## hexagonal Hf2Cr3Re in P6_3/mmc
r2SCAN results
shear modulus G: 74 GPa
modulus of elasticity: 192 GPa

## Cs3VO(CO3)(O2)2 in Cm
r2SCAN+rVV10 results
shear modulus G: 10 GPa
modulus of elasticity: 27 GPa